DFT results

Crystal  Case  Functional  Remark  Binding energy before reaction (negative if bound) [eV]
clean monoclinic WO₃(001)  reaction SiMe3(NMe2) → SiMe3* + NMe2* (dissociative adsorption), 1.08 nm² surface cell  rev-vdW-DF2//r²SCAN+rVV10  not checked against measurements  -0.64